First-principles data

According to TASK, 10H-ZnS [P63mc] has a theoretical minimum vertical band gap of 3.840 eV. Experiment gives ZnS (zinc-blende, F-43m) a band gap of 3.67 eV (298 K, direct, optical absorption).
At the r2SCAN+rVV10 level, Rh4SbAs [#166] (remark: doubtful: it includes the strain energy of another functional's geometry) shows a ΔE_f of -0.4 eV/atom.